{"compound": "CdAs₂Te₄", "space_group": "#166", "method": "r²SCAN", "ΔE_f [eV per atom]": -0.09}
{"compound": "Li₇Ca₂N", "space_group": "#10", "method": "r2SCAN+rVV10", "ΔE_f [eV per atom]": -0.26}
{"compound": "RhCdH", "space_group": "#123", "method": "r²SCAN", "ΔE_f [eV per atom]": -0.09}
{"compound": "Mn(BF₄)F₂", "space_group": "#4", "method": "r2SCAN+U+rVV10", "ΔE_f [eV per atom]": -2.84}